Computed values

With SCAN, we obtain for the (100) surface of SnGeO4 [Pmmm] (7.6 Å film) a VBM depth below vacuum of 6.80 eV.
With r2SCAN, we obtain for an Au-on-Cu substitution in elpasolite K₂NaCuF₆ (1 in 4) (remark: doubtful: it includes the strain energy of another functional's geometry) a substitution energy of 3.37 eV.
With HSE06, we obtain for a Sc-on-Hf substitution (15-fold site) in triclinic Hf₂TiPd₄As₄ [P1] (1 in 6) a computed energy gap between occupied and unoccupied states of 0.000 eV.
With r2SCAN+rVV10, we obtain for the neutral N self-interstitial in monoclinic Mg₃HfTi₂N₆ [C2/m] (48-atom cell, from the pure elements) (remark: doubtful: it includes the strain energy of another functional's geometry) a ΔEf of 3.58 eV.